Simulation summary

r2SCAN gives the (10-10) surface of Li3PrBi2 (space group P-3m1) (ending in Li (out of LiBi) over Bi (out of LiBi) and LiPr) a mean of the two principal surface stresses (tension positive) of 0.6 N/m.